Relaxed structures from a DFT study of the aqueous oxidation of the Ge-Ge bond of Ge(OH)3-GeH3 (a cluster model of germanium) by peracetic acid with HF; 3 further explicit waters, its parts already together, multistep oxidation

They can include metastable forms and fragments. Learned potentials proposed many of the starting structures.

The reactants' complex (2 C, 1 F, 2 Ge, 17 H and 9 O atoms, singlet), relaxed in B3LYP-D4 in a continuum of water:
31
pbc="F F F"
O 1.373 -2.019 0.679
Ge 1.08 -0.816 2.008
O 2.63 -0.687 2.919
O 1.13 0.825 1.259
Ge -0.933 -1.438 3.234
O -2.166 -0.105 0.321
O -2.522 0.817 -0.713
C -1.842 1.982 -0.646
C -2.289 2.918 -1.726
O -0.989 2.216 0.185
F 3.518 -1.277 -0.868
O -0.634 -1.708 -1.072
O 2.423 0.815 -1.109
O 0.313 0.309 -2.701
H 2.199 -1.833 0.176
H 2.816 -1.484 3.44
H 0.253 1.166 0.973
H -1.817 -2.262 2.291
H -0.486 -2.271 4.444
H -1.628 -0.145 3.678
H 0.123 -1.936 -0.465
H -3.109 2.502 -2.323
H -1.423 3.128 -2.372
H -2.603 3.863 -1.257
H 3.052 -0.326 -1.009
H -1.012 -2.547 -1.377
H -1.606 -0.771 -0.194
H 1.978 0.905 -0.223
H 1.672 0.672 -1.75
H 0.559 -0.022 -3.578
H -0.062 -0.469 -2.225

The products' complex (2 C, 1 F, 2 Ge, 17 H and 9 O atoms, singlet), relaxed in B3LYP-D4 in a continuum of water:
31
pbc="F F F"
O -1.922 -0.182 -0.958
Ge -1.176 -1.54 -0.102
O -2.135 -2.904 -0.704
O -1.365 -1.438 1.657
Ge 1.304 -1.965 -2.163
O 0.549 -1.692 -0.497
O 2.065 1.736 -0.223
C 1.041 1.89 -0.892
C 1.037 2.011 -2.385
O -0.158 1.953 -0.346
F 0.663 -0.408 3.03
O -2.956 0.788 2.345
O -0.416 1.898 2.188
O 2.147 -0.527 1.193
H -1.402 0.64 -0.834
H -1.902 -3.742 -0.274
H -0.577 -1.087 2.153
H 2.572 -1.107 -2.119
H 0.273 -1.489 -3.192
H 1.587 -3.47 -2.243
H 1.583 -1.043 0.528
H 0.568 2.963 -2.677
H 2.056 1.951 -2.781
H 0.422 1.2 -2.805
H 0.044 1.116 2.576
H -3.525 1.022 1.596
H -2.539 -0.064 2.085
H -1.371 1.657 2.261
H -0.161 1.91 0.691
H 2.193 0.387 0.801
H 1.502 -0.464 2.093

The products' complex (2 C, 1 F, 2 Ge, 17 H and 9 O atoms, singlet), relaxed in B3LYP-D4 in a continuum of water:
31
pbc="F F F"
O -0.785 -3.118 1.321
Ge -0.546 -1.655 0.318
O 1.109 -0.994 0.079
O -0.811 -0.527 2.015
Ge -2.532 -0.788 -2.044
O -1.905 -0.726 -0.335
O 0.006 1.94 -1.418
C 0.693 1.439 -2.308
C 0.787 2.016 -3.69
O 1.394 0.335 -2.144
F -0.351 -2.705 -1.173
O 1.007 -1.114 3.91
O 2.21 0.613 2.004
O -0.165 1.931 1.299
H -1.024 -2.906 2.236
H 1.472 -0.441 0.821
H -0.179 -0.751 2.752
H -1.374 -0.544 -3.022
H -3.556 0.357 -2.068
H -3.198 -2.156 -2.266
H 1.253 -0.104 -1.24
H 0.205 1.373 -4.371
H 0.377 3.032 -3.713
H 1.83 2.009 -4.039
H 0.784 -0.926 4.836
H 1.297 -2.04 3.898
H -0.106 1.91 0.312
H 1.952 0.097 2.794
H 1.495 1.275 1.905
H -0.665 0.443 1.805
H -0.675 2.723 1.527

An intermediate (2 C, 1 F, 2 Ge, 17 H and 9 O atoms, singlet), relaxed in B3LYP-D4 in a continuum of water:
31
pbc="F F F"
O 2.256 0.337 -2.501
Ge 1.139 0.008 -1.129
O 2 0.116 0.471
O 2.079 -2.166 -1.245
Ge -1.031 -1.093 -1.349
O 0.712 1.876 -1.138
O -0.169 2.137 -0.031
C -1.364 2.651 -0.388
C -1.651 2.886 -1.831
O -2.127 2.887 0.537
F -0.534 -2.224 2.287
O 0.406 -0.083 2.658
O -1.428 1.841 3.024
O 1.283 -3.635 0.852
H 2.523 -0.48 -2.95
H 0.954 0.119 1.855
H 3.05 -2.179 -1.226
H -1.434 -0.94 -2.823
H -2.016 -0.354 -0.435
H -0.895 -2.567 -0.959
H 0.859 -4.464 0.583
H -1.588 1.936 -2.382
H -2.653 3.318 -1.929
H -0.895 3.56 -2.26
H -1.7 2.231 2.162
H 2.498 -0.699 0.651
H -0.135 -1.244 2.455
H -2.242 1.479 3.406
H -0.28 0.636 2.749
H 1.786 -2.738 -0.48
H 0.596 -3.15 1.365

An intermediate (2 C, 1 F, 2 Ge, 17 H and 9 O atoms, singlet), relaxed in B3LYP-D4 in a continuum of water:
31
pbc="F F F"
O -2.103 1.262 0.259
Ge -1.233 0.143 -0.897
O 0.188 1.668 -0.928
O 0.036 -0.857 -0.058
Ge -1.502 0.174 -3.32
O -1.197 1.289 2.724
O -1.204 -0.124 2.947
C 0.035 -0.645 3.07
C -0.036 -2.123 3.298
O 1.052 0.015 2.998
F -2.53 -1.194 -0.592
O 2.207 -1.429 -1.619
O 2.108 1.073 -2.674
O 1.394 2.261 1.363
H -3.001 0.919 0.404
H 0.638 1.873 -0.055
H -0.369 -1.678 0.265
H -3.001 0.034 -3.625
H -0.943 1.483 -3.894
H -0.728 -1.034 -3.872
H 0.918 1.495 -1.592
H 0.594 -2.377 4.163
H 0.386 -2.619 2.41
H -1.064 -2.468 3.459
H 1.415 -1.29 -1.042
H 1.957 -2.144 -2.224
H 2.356 2.261 1.243
H -1.519 1.328 1.766
H 2.206 0.122 -2.408
H 1.215 1.53 1.996
H 1.727 1.052 -3.566

An intermediate (2 C, 1 F, 2 Ge, 17 H and 9 O atoms, singlet), relaxed in B3LYP-D4 in a continuum of water:
31
pbc="F F F"
O -0.496 0.074 3.012
Ge 0.754 0.526 1.295
O 1.4 -1.118 1.226
O 2.18 1.178 0.009
Ge -1.175 1.522 0.186
O -0.448 -2.88 0.599
O -1.262 -2.238 -0.397
C -0.643 -1.959 -1.538
C -1.563 -1.309 -2.53
O 0.537 -2.214 -1.751
F 1.666 1.439 2.534
O 2.168 -0.051 -2.315
O 1.87 3.777 -0.428
O -1.785 -2.166 2.722
H 0.027 -0.021 3.825
H 0.685 -1.802 0.998
H 2.103 2.163 -0.166
H -0.857 1.566 -1.312
H -1.307 2.934 0.773
H -2.399 0.659 0.504
H -1.034 -0.783 2.92
H -1.073 -0.408 -2.924
H -1.717 -2.008 -3.367
H -2.531 -1.048 -2.085
H 1.752 0.492 -3.001
H 1.586 -0.839 -2.225
H -2.713 -2.046 2.47
H 2.458 4.331 0.109
H 0.974 4.02 -0.143
H 2.16 0.716 -0.89
H -1.315 -2.504 1.889

An intermediate (2 C, 1 F, 2 Ge, 17 H and 9 O atoms, singlet), relaxed in B3LYP-D4 in a continuum of water:
31
pbc="F F F"
O 1.023 -1.187 -0.443
Ge -0.788 -0.879 -0.479
O -0.196 1.151 0.013
O -0.721 -1.339 1.663
Ge -3.136 -0.215 -0.204
O -0.814 -0.257 -2.327
O 0.361 -0.502 -3.12
C 1.287 0.465 -3.047
C 2.456 0.159 -3.933
O 1.187 1.455 -2.34
F -1.089 -2.68 -0.846
O -1.576 0.635 3.349
O 0.888 1.512 2.466
O 2.001 -1.042 2.1
H 1.182 -2.089 -0.763
H 0.371 1.431 -0.742
H 0.221 -1.389 1.962
H -3.661 0.401 -1.513
H -3.25 0.816 0.931
H -3.96 -1.469 0.144
H 0.303 1.31 0.858
H 2.27 -0.706 -4.581
H 2.68 1.05 -4.538
H 3.326 -0.043 -3.288
H -1.79 0.383 4.261
H -2.352 1.123 3.027
H 1.866 -1.065 1.123
H 0.042 1.337 2.939
H 1.177 2.396 2.739
H -1.128 -0.654 2.252
H 1.82 -0.108 2.334
